First-principles data

Ge2BiAsSe5 (Cm) | r²SCAN (remark: doubtful: the gap is so narrow that the bands may be inverted) | orientationally averaged effective hole mass (harmonic average) 0.236 m_0